{"compound": "trigonal ordered Sn0.5Si0.5C", "space_group": "No. 156", "system": "+1.2% equibiaxial strain in (0001)", "method": "HSE06", "calculated smallest direct gap [eV]": 2.603}
{"compound": "ordered InSe0.5S0.5", "system": "sheet", "method": "PET-OMAD-S (machine-learned potential)", "lowest optical phonon at the zone centre (negative if imaginary) [cm⁻¹]": 30.15}
{"compound": "orthorhombic Sn2CoAu", "space_group": "No. 44", "method": "PET-OMat-S (machine-learned potential)", "bulk modulus [GPa]": 95}
{"compound": "monoclinic TiNb2HfO8", "space_group": "No. 6", "system": "pressurized to 8 GPa", "method": "r²SCAN", "lattice constant a [Å]": 4.763, "lattice constant b [Å]": 3.013, "lattice constant c [Å]": 9.436, "density [g/cm³]": 6.625, "mean distance to the nearest neighbour [Å]": 1.975}
{"compound": "SnPb2Si3Ge6", "space_group": "P31m", "method": "PET-OMat-S (machine-learned potential)", "lowest optical phonon at the zone centre (negative if imaginary) [cm⁻¹]": 42.41}
{"compound": "tetragonal Os4GdB4", "space_group": "No. 86", "method": "PBE+U", "lattice constant a [Å]": 7.576, "lattice constant c [Å]": 4.019}
{"compound": "monoclinic ordered Si0.5Ge2.5N4", "space_group": "No. 6", "system": "-0.75% equibiaxial strain in (010)", "method": "HSE06@PBE", "calculated smallest direct gap [eV]": 4.203}
{"compound": "hexagonal PbCrNb", "space_group": "No. 189", "method": "PBEsol", "density [g/cm³]": 10.82, "mean distance to the nearest neighbour [Å]": 2.799, "lattice constant a [Å]": 7.873, "lattice constant c [Å]": 3.020, "mean distance from the Pb site to its 9 nearest neighbours [Å]": 2.859}
{"compound": "monoclinic Ga3Ge", "space_group": "No. 12", "method": "PBE", "volume [Å³ per atom]": 19.3}
{"compound": "TiSiO4", "space_group": "F-43m", "method": "AM05", "remark": "without LO-TO splitting", "highest zone-center phonon frequency [cm⁻¹]": 1062}
{"compound": "In2Ga3P5", "space_group": "R3m", "method": "GFN1-xTB (tight binding)", "remark": "without LO-TO splitting", "highest zone-center phonon frequency [cm⁻¹]": 377}
{"compound": "A15 V3Ge", "space_group": "No. 223", "system": "-4.5% biaxial strain in (001), no Poisson relaxation", "method": "LDA", "density of states within about 0.2 eV of the Fermi level [states/eV per atom]": 1.072, "energy relative to the unstrained cell [meV/atom]": 79.54, "mean in-plane stress, positive in tension [GPa]": -25.94}
{"compound": "orthorhombic AlGaSc2N4", "space_group": "No. 44", "system": "under uniaxial strain of +0.5% in the [010] direction", "method": "PBEsol", "calculated band gap [eV]": 0.65}
{"compound": "CsCl-type nickel monoaluminide", "system": "pressurized to 4.5 GPa", "method": "MEAM (force field)", "remark": "without LO-TO splitting", "highest zone-center phonon frequency [cm⁻¹]": 320}
{"compound": "cubic sodium tantalate", "space_group": "No. 221", "method": "HSE06@PBE", "calculated smallest direct gap [eV]": 4.804, "measured": "NaTaO3 (Pnma): band gap 3.91 eV"}
{"compound": "orthorhombic ordered Ga0.5Al0.5N", "space_group": "No. 26", "system": "under uniaxial strain of -3% in the [010] direction", "method": "r²SCAN", "hole mass (harmonic mean over directions) [m_e]": 0.679, "energy relative to the unstrained cell [meV/atom]": 9.942, "uniaxial stress, positive in tension [GPa]": -9.631}